Task: estimate the RPBE ΔSCF on r²SCAN+rVV10 geometries result for an I atom (bonded to 3 Mo of the surface; one of 2 alike) of reacted SiH2I2 (split into SiH2 (on O) and 2 × I (on Mo)) on Mo(110), with half a layer of O in threefold hollows (2×1) (coverage 0.89 per nm²) (remark: its lab check passed, but had no case like this; other products may be lower).
Answer: core-level I 3d5/2 binding energy (from the Fermi level, calibrated to one measured line) 619.67 eV